Simulation summary

MgIrZn2 (space group I4/mmm)
functional: DFT (LDA)
density of states within about 0.2 eV of the Fermi level: 0.336 states/eV per atom
mean Fermi velocity: 7.088 10⁵ m/s

LuScIn (space group P4/nmm, #129)
functional: vdW-DF-cx
density of states within about 0.2 eV of the Fermi level: 1.203 states/eV per atom

LaZn2AlGe (space group Imm2, #44)
functional: WC
density of states within about 0.2 eV of the Fermi level: 0.372 states/eV per atom

NbNi3 (space group Pmmn), +0.8% biaxial strain in the (010) plane
functional: LDA (VWN)
density of states within about 0.2 eV of the Fermi level: 0.651 states/eV per atom

Ta (space group Im-3m)
functional: DFT-HSE06
density of states within about 0.2 eV of the Fermi level: 1.059 states/eV per atom
mean Fermi velocity: 7.140 10⁵ m/s

Ti2Zn2Sn (space group Cmmm, #65)
functional: DFT-r2SCAN
density of states within about 0.2 eV of the Fermi level: 0.663 states/eV per atom
Drude plasma energy (mean over directions): 2.847 eV
resistivity times mean free path, ρλ (mean over directions): 17.58 10⁻¹⁶ Ω m²

HfAuPtZn (space group F-43m, #216)
functional: DFT-r2SCAN
density of states within about 0.2 eV of the Fermi level: 0.446 states/eV per atom
mean Fermi velocity: 7.427 10⁵ m/s
Drude plasma energy (mean over directions): 6.352 eV
resistivity times mean free path, ρλ (mean over directions): 9.602 10⁻¹⁶ Ω m²

MnRuAl (space group P4/nmm, #129)
functional: vdW-DF
density of states within about 0.2 eV of the Fermi level: 1.071 states/eV per atom